DFT results

* AuSr₂Sb (space group P4/mmm): GAM energy of formation -0.57 eV per atom